Calculated properties

ordered RbNa0.5Li0.5Te in P-4m2 / GW (G0W0 from PBE) / calculated widest gap in the density of states around EF: 3.322 eV / calculated energy separation between the highest filled and lowest empty states: 3.322 eV
Hf3S2Se2Te2 in C2, neutral S antisite on the Te site (S_Te), 27-atom supercell / HSE06+D3(BJ) / calculated widest gap in the density of states around EF: 1.020 eV / calculated energy separation between the highest filled and lowest empty states: 1.020 eV
SrCa2PbTe4 (strontium calcium lead telluride) in P2/m, substitutional Bi on the Te site (Bi_Te) (next to 3 Ca, 1 Pb and 2 Sr), 1 of 16 replaced / HSE06 (remark: doubtful: the k-mesh, or the interpolation on it, may be too coarse) / calculated widest gap in the density of states around EF: 1.644 eV / calculated energy separation between the highest filled and lowest empty states: 0.000 eV / maximum site-projected spin moment: 0.320 μB
V2CdBr6, Ti substituting for V in a sheet, 1 in 10 / HSE06 / calculated widest gap in the density of states around EF: 2.589 eV / calculated energy separation between the highest filled and lowest empty states: 2.589 eV / total magnetic moment per cell: 29 μB / maximum site-projected spin moment: 2.736 μB